Computed values

A Cu_Ga-B_Ga pair in GaAs (charge state -1, Cs symmetry) was studied in RPBE at r2SCAN's lattice, where its mean bond length d_B–As from the defect B to its 4 nearest As atoms (64-atom host supercell, 1×1×1 k-mesh) equals 2.157 Å. Within r2SCAN ΔSCF on r2SCAN+rVV10 geometries, an N atom (in C4H13N2Si; bonded to 2 C and Si, and to Hf of the surface; one of 2 alike) of the adsorbed product of the step SiH(NMe2)3 → SiH(NMe2)2* + NMe2* on clean (-111)-oriented monoclinic HfO2 surface (at a coverage of 0.76/nm²) (remark: its lab check passed, but had no case like this; the product may have lower forms) is found to have a N 1s binding energy (referenced to the vacuum level of the adsorbate-free surface, calibrated to one measured line) of 404.95 eV. Within optB88-vdW on rev-vdW-DF2 geometries, an ordered monolayer of the amine C12H27N (R-NH2 → RNH2*, R = dodecyl) on bare monoclinic ZrO2(001) (remark: not checked against measurements; the surface may rebuild to a lower form; a small difference, which magnifies errors; at one density or more, includes a rearrangement of the surface) is found to have a grafting energy per additional molecule between grafting densities of 2.48 and 3.73 nm⁻² (negative = favourable) of -2.9 eV. Within r2SCAN+rVV10, the band of the bend of CH bonded to two C and Co (the 6th highest in wavenumber of 6 such; 4 modes per cell) at the reacting site after the step CoCp(CO)2 → Co(C5H5)(CO)* + CO* on clean Ir(111) surface (1.0 nm² surface cell) (remark: such values missed their lab check in r2SCAN+rVV10; the product may have lower forms) is found to have an intensity-weighted ⟨ν̃_harm⟩ of 853 cm-1 and a harmonic frequency with H replaced by D of 672 cm-1. Within PBE0-D3(BJ)/SMD//B3LYP-D4, HF attack on a SiH2(GeH3)-GeH3 cluster representing SiGe with Si–Ge bond rupture in aqueous medium (6 additional explicit water molecules, 1 M etchant, associative mechanism) (remark: this method missed its lab check; the change with temperature is unreliable; rough, as its top isn't a saddle; ωB97M-V's barriers for Ge and SiGe are far above those from measured etch rates) is found to have a decadic logarithm of the Eyring–Polanyi rate per bond in s⁻¹ at 80 °C with etchant at 1 mol dm⁻³ of -3.0. the reaction MoCp2* → Mo(cyclo[CCHCHCHCH])(Cp)* + H* on Mo/Si-terminated tetragonal MoSi2(110) was studied in optB88-vdW//rev-vdW-DF2 (remark: this method puts whole depositions too far uphill; an adsorbate's ring lies on the surface, and has nearly left its metal), where its energy of reaction with all species adsorbed separately equals -0.20 eV. Within DD-r2SCAN, interstitial H next to interstitial O in zinc-blende SiGe (F-43m) (an ordered alloy, net spin 1 μB at charge 0 and 0 μB at charge -1) (remark: one charge is never the lowest (negative U); such barriers missed their lab check, and real ones can be far lower) is found to have an electron capture barrier Eb (classical, CCD, initial charge state q = 0) of 0.04 eV. substitutional N on an O site with added H near the amorphous HfO2/amorphous In2O3 interface (within non-crystalline In2O3, 2.3 Å from interface no. 1) was studied in HISS (remark: one site in one model; shallow levels aren't counted; the passivant doesn't stay bonded at the defect; includes a wider rearrangement of the stack; a more oxidized form may be more stable; its depth differs with its charge), where its lowest-formation-energy charge state with the Fermi level at the valence band edge of amorphous In2O3 equals 6 e and its equilibrium charge state at EF = EC in a-In2O3 equals 0.00 e. A Si atom (bonded to 4 O at 1.59 to 1.70 Å; 2.7 Å from the defect's centre; 1.6 Å into the amorphous SiO2 from the interface) at an O vacancy with added 2 H (charge +4; 0.3 Å into the amorphous HfO2 from the interface) in a stack of amorphous SiO2 with an amorphous HfO2 overlayer was studied in HSE06 ΔSCF (remark: atoms' shifts narrowly missed their lab check; one small model of the interface; includes a wider rearrangement of the stack; an unsure alignment; the passivant doesn't stay bonded at the defect; the frozen core made Si's shifts 12% too large in test molecules), where its Si 2p binding energy shift with respect to the same atom without the defect equals 2.33 eV. A Zn atom (bonded to 4 O at 1.90 to 2.06 Å) in amorphous oxide with a metal composition of In:Ga:Zn = 2:1:3 (melt-quench model no. 4, without defects) was studied in r2SCAN (remark: such values missed their lab check; a learned potential made the glass), where its ⁶⁷Zn C_Q equals 11.3 MHz and its ηQ equals 0.72. Within PBEsol, RuSi (Pm-3m) (in hydrostatic tension) (remark: past the first instability in r2SCAN) is found to have a σ_hyd (tensile, mean linear strain 18%) of 41.1 GPa. The band of the rock of CH3 bonded to N (mixed with the antisymmetric N-C stretch of CH3 bonded to N; the 3rd highest in wavenumber of 3 such; 6 modes per cell) at the reacting site after the step Ti(NMe2)4 → Ti(NMe2)3* + NMe2* on clean Ru(0001) surface (1.0 nm² surface cell) was studied in r2SCAN+rVV10 (remark: such values missed their lab check in r2SCAN+rVV10; the product may have lower forms), where its intensity-weighted ⟨ν̃_harm⟩ equals 1069 cm-1 and its harmonic frequency with H replaced by D equals 822 cm-1.